Simulation summary

compound, symmetry, case, theory, remark, result
amorphous HfO2 surface with an OH density of 6.7 nm⁻², -, "reaction O-H* + Hf(NMe2)4 → O-Hf(NMe2)3* + HNMe2 (Hf(NMe2)4 = tetrakis(dimethylamido)hafnium) at a full inhibitor layer of methanesulfonic acid (bound by MeSO3H + OH* → CH3SO3* + H2O; 4.2 per nm²), supercell area 1.19 nm², p_gas = 10 Pa", transition-state theory on optB88-vdW//r2SCAN+rVV10, "not checked against measurements; a surface atom is drawn up, over an unknown barrier; one patch of a glass that a learned potential made; other bonds change too; with estimated vibrations", log10 of the first-order rate constant for desorption of the gaseous product in s⁻¹ at 250 °C 12.6
reactant complex of the gas-phase abstraction Rh(C2H4)2(acac) + OH → Rh(CH3C(O)CHC(CH2)O)(C2H4)2 + H2O, -, doublet; acac: acetylacetonate, r2SCAN-D4//ωB97X-D3(BJ), not checked against measurements, ΔH_298 with respect to the isolated reactants -132.3 kJ mol⁻¹
gaseous Bi(SH)3, -, name: tris(sulfanyl)bismuth, r2SCAN-D4//ωB97X-D3(BJ), not checked against measurements, IP_vert 8.68 eV; AIE 8.33 eV; vertical EA 0.86 eV; adiabatic electron affinity (AEA) 1.58 eV; first VDE of the corresponding monoanion 2.75 eV
monoclinic P21/c Hf0.5Zr0.5O2 with 3.12% cation-site Ca doping and 1.56% of O sites vacant for charge compensation, -, "coherent with the (111) plane of the polar phase at 0% biaxial strain, in its own most stable orientation, one SQS supercell (Zr16Hf15CaO63)", PBEsol, not checked against measurements; the monoclinic phase is strongly distorted, "orientationally averaged static dielectric constant, clamped cell 27.0; strain-clamped static permittivity along the film normal, long axis at ~55° and twofold axis at ~55° to the normal, normal within its acute angle 22.7; ⟨ε∞⟩ 5.06; minimum principal value of the static relative permittivity tensor at fixed strain 17.3; intermediate principal low-frequency dielectric constant at constant strain, ionic plus electronic 24.3; largest principal static εr at constant strain 39.4"
otherwise H-covered Si(001)-2×1, -, "band of the rock of SiH3 bonded to Si (2 modes per cell) at the reacting site after the step Si2H6(g) → SiH3* + SiH3* (at neighbouring atoms of two dimers in one row (bare Si and bare Ge)), 2.4 nm² cell", r2SCAN+rVV10, "not checked against measurements; this method's intensities are noisy on Si and Ge, and weak ones by twofold or more; the product may have lower forms", out-of-plane IR intensity per cell 2.1 km/mol
gaseous triethoxyborane (B(OEt)3), -, "C atom (bonded to 2 H, O and C; one of 3 alike), isolated gas-phase molecule", RPBE ΔSCF on r2SCAN+rVV10 geometries, -, vacuum-referenced C 1s core-level binding energy calibrated against one experimental peak 291.89 eV; ΔBE(C 1s) vs. gas-phase CH4 (reference C bonded to 4 H) 1.05 eV
gas-phase dissociative ionization e⁻ + (SiMeCl2)2 → CH3SiCl2SiCl2CH2⁺ (rearranged) + H + 2 e⁻, -, "parent molecule: 1,1,2,2-tetrachloro-1,2-dimethyldisilane", PBE0-D3(BJ)//ωB97X-D3(BJ), not checked against measurements, thermodynamic threshold energy at 0 K 10.02 eV
"La on the Zr sublattice at the 180° domain boundary on (100) in polar orthorhombic ZrO2 (Pca2_1, No. 29)", -, "with the tetragonal pattern reversed and the polar layers in register, charge -1, defect at (0, 0, 0) of the non-polar parent's cell, one defect per 51 Å² of wall", r2SCAN on r2SCAN+rVV10 geometries, "not checked against measurements; uncorrected for its images' field, which can attract the wall", defect-to-DW binding energy (positive means attraction) 0.365 eV; absolute energy difference between the two domains 0.000 eV
diamond-cubic Ge, Fd-3m, "Hf on Ge's site, neutral, Hf relaxed off the site, like an interstitial beside a vacancy, 1e20 defects/cm³, 300 K, relaxation-time approximation", r2SCAN + T-matrix and Boltzmann transport, "this method missed its lab check; rough, as its electronic state depends on the k-points", upper cutoff frequency for 50% of the cumulative phonon thermal conductivity 0.75 THz; Λph at 50% cumulative κph 520 nm
amorphous In-Zn-O with In:Zn = 1:3, -, "Zn atom (neighbours O at 1.91, 1.94 and 1.96 Å; nearest metal Zn at 2.97 Å; 2.37 Å from the defect) at an O vacancy (charge +1; the missing O was bonded to 4 Zn; nearest metals Zn at 1.9 Å, Zn at 2.1 Å, Zn at 2.3 Å, Zn at 2.4 Å and Zn at 3.4 Å)", LAK on r2SCAN geometries, not checked against measurements; a learned potential made the glass; the structure isn't a minimum in HSE06; it may ionize in a larger cell; the isotropic part lacks core polarization; this form is never the stable one in HSE06, ⁶⁷Zn Fermi contact coupling constant 11.3 MHz; principal value of A(⁶⁷Zn) with the smallest magnitude 8.4 MHz; ⁶⁷Zn hyperfine principal value (intermediate in magnitude) 9.1 MHz; principal ⁶⁷Zn HFCC (largest in magnitude) 16.3 MHz
an O vacancy with added H near the interface of amorphous HfO2 on amorphous In3GaZn2O8, -, 6.4 Å into the amorphous In3GaZn2O8 from interface 1, HISS, one site in one model; a lower structure may be missing; the passivant doesn't stay bonded at the defect; not checked against measurements, "energy required to remove the H atom to a free atom, with the Fermi level at the CBM of amorphous In3GaZn2O8 2.13 eV"
tetragonal NbAs, #109, "free-standing (001) nanofilm (thickness 0.59 nm), thickness: 4 atomic layers, termination: asymmetric (Nb on top), top-side adsorbate: ordered F at 8.3 atoms/nm², temperature: 300 K, transport axis: in-plane <100> with the lower conductance", PBEsol + non-self-consistent spin-orbit coupling on rescaled r2SCAN geometries, not checked against measurements; functionals differ widely on its moments, G_ball/W (ΔEF = -0.2 eV) 2.55 G₀/nm; G_ball/W (ΔEF = -0.1 eV) 2.02 G₀/nm; G_ball/W (ΔEF = +0.1 eV) 2.53 G₀/nm; G_ball/W (ΔEF = +0.2 eV) 2.33 G₀/nm
gas-phase dissociative electron attachment e⁻ + SnF4(OMe2) → SnF3(OMe2) + F⁻, -, -, PBE0-D3(BJ)//ωB97X-D3(BJ), not checked against measurements, thermodynamic threshold energy at 0 K 1.36 eV
4H-SiC, #186, "Mo_Si, most favourable atomic arrangement for each defect charge", r²SCAN, not checked against measurements, "lowest eigenvalue of the elastic dipole tensor in charge state +2, with the Fermi level at the VBM (positive for lattice expansion) 0.8 eV; median eigenvalue of Pij for q = +2 and EF = Ev (positive = lattice expansion) 11.4 eV; largest elastic dipole eigenvalue at charge +2, Fermi energy at the valence-band maximum (positive if the lattice expands) 11.4 eV"
perovskite SrZrO3, -, "(001) film at +3% biaxial strain, space group Pnma", r2SCAN+rVV10, not checked against measurements, effective coordination number of Zr 5.9; maximum Zr displacement from the ideal position 0.00 Å; maximum O displacement from the ideal position 0.49 Å
tetragonal (P42/nmc) HfO2 with Pb on 6.25% of the cation sites and compensating vacancies on 3.12% of the O sites, -, "stress-free, one quasi-random Hf30Pb2O62 cell", r²SCAN, "not checked against measurements; the tetragonal cell is distorted, and is tetragonal only on average", ⟨ε∞⟩ 4.78